Calculated properties

r2SCAN+rVV10 gives an N atom (bonded to 2 C, and to Zr of the surface) of intact adsorbed imidazole on surface-hydroxylated m-ZrO2(-111) (4.5 OH_br/nm²) (at a coverage of 0.75/nm²) a shortest N-C bond distance of 1.32 Å, a longest N-C bond distance of 1.38 Å, a distance from adsorbate N to the bonded surface Zr atom of 2.40 Å and a vertical distance above the highest heavy atom of the adsorbate-free surface of 0.8 Å.